First-principles data

Within DFT (PBEsol), hafnium-site molybdenum (MoHf) (13-fold site) in Hf4Pd intermetallic (I4/mmm) (1 of 20 replaced) is found to have a DOS near E_F (about ±0.4 eV) of 0.996 states/eV per atom. Within DFT (PBEsol), B substituting for Se in Ti5Se4 (I4/m) (1 in 12) is found to have a DOS near E_F (about ±0.4 eV) of 0.804 states/eV per atom. Within WC, indium-site lead (PbIn) (site 1 of 2) in Mg12AuIn3 intermetallic (P4/mmm) (1 of 6 replaced) is found to have a DOS near E_F (about ±0.4 eV) of 0.412 states/eV per atom. Within r2SCAN-L, A15 CoV3 (remark: doubtful: the average over energy may be far from the value at the Fermi level itself, and can even change the other way) is found to have a DOS near E_F (about ±0.4 eV) of 1.024 states/eV per atom. Within SG4, the neutral oxygen interstitial (O_i) in Ca2Zn2In intermetallic (P4/mbm) (simulation box of 30 atoms) is found to have a DOS near E_F (about ±0.4 eV) of 0.546 states/eV per atom. Within hybrid DFT (HSE06), copper-site antimony (SbCu) in L10 AuCu (1 of 16 replaced) is found to have a DOS near E_F (about ±0.4 eV) of 0.230 states/eV per atom. Titanium-site magnesium (MgTi) (3-fold site) in C2Ti3Zn MAX phase (1 of 24 replaced) was studied in DFT (PBEsol), where its DOS near E_F (about ±0.4 eV) equals 0.495 states/eV per atom. AuC2Hf4S (P-6m2) was studied in DFT (PBEsol), where its DOS near E_F (about ±0.4 eV) equals 0.421 states/eV per atom. Ti2Pd2Au2InAl (P-4m2) was studied in vdW-DF3-opt1, where its DOS near E_F (about ±0.4 eV) equals 0.610 states/eV per atom. MgAuSb (I-4m2) (under -2% of biaxial strain in the (001) plane) was studied in WC, where its DOS near E_F (about ±0.4 eV) equals 0.161 states/eV per atom. Au3In3Sn intermetallic (R-3) was studied in MVS, where its DOS near E_F (about ±0.4 eV) equals 0.376 states/eV per atom. Zinc-site mercury (HgZn) in ScAuZnIn intermetallic (F-43m) (1 of 8 replaced) was studied in r2SCAN+SOC, where its DOS near E_F (about ±0.4 eV) equals 0.328 states/eV per atom. Within HSE12, Ba2MgAu4Ge3 (barium magnesium gold germanide) (C222) is found to have a DOS near E_F (about ±0.4 eV) of 0.331 states/eV per atom. Within r2SCAN+SOC, silicon-site beryllium (BeSi) in TaSi2 (tantalum silicide) (P3_212) (1 of 18 replaced) is found to have a DOS near E_F (about ±0.4 eV) of 0.259 states/eV per atom. Within r2SCAN+D3(BJ), C4Hf8N3 (C2/m) is found to have a DOS near E_F (about ±0.4 eV) of 0.228 states/eV per atom. Within PBEsol+SOC, CoPt3Al4 (R3) is found to have a DOS near E_F (about ±0.4 eV) of 0.539 states/eV per atom. A neutral tin vacancy defect (VSn) (site 1 of 5) in ordered Sn0.4375Ge0.125Si0.4375 (P2) (simulation box of 32 atoms) was studied in OFR2 (remark: doubtful: a label or description may not fit the structure that was computed), where its DOS near E_F (about ±0.4 eV) equals 0.182 states/eV per atom. Aluminum-site germanium (GeAl) (2-fold site) in RhAl5 intermetallic (I4/mcm) (1 of 20 replaced) was studied in DFT (LDA), where its DOS near E_F (about ±0.4 eV) equals 0.300 states/eV per atom. Within rev-vdW-DF2, a neutral Zn vacancy (12-fold site) in AuAg5Zn6 (P-1) (24-atom cell) (remark: doubtful: the k-mesh, or the interpolation on it, may be too coarse) is found to have a DOS near E_F (about ±0.4 eV) of 0.268 states/eV per atom. Within DFT (PBEsol), ordered ScTe0.5Se0.5(11-20) surface (P6_3/mmc) (thickness t = 7.8 Å) is found to have a DOS near E_F (about ±0.4 eV) of 0.812 states/eV per atom. Yttrium-site lanthanum (LaY) (site 3 of 3) in Mg4Y5Ag intermetallic (P4/mmm) (1 of 20 replaced) was studied in GAM, where its DOS near E_F (about ±0.4 eV) equals 1.051 states/eV per atom. Within DFT (r2SCAN), a neutral nickel vacancy defect (VNi) in NiCu7 intermetallic (P2/m) (simulation box of 32 atoms) is found to have a DOS near E_F (about ±0.4 eV) of 0.402 states/eV per atom. Within DFT (PBEsol), a neutral hafnium vacancy defect (VHf) in HfInSe2 (hafnium indium selenide) (R3m) (simulation box of 28 atoms) is found to have a DOS near E_F (about ±0.4 eV) of 0.283 states/eV per atom. Within MS1, Hf3TaNi2 intermetallic (Fmm2) is found to have a DOS near E_F (about ±0.4 eV) of 0.984 states/eV per atom.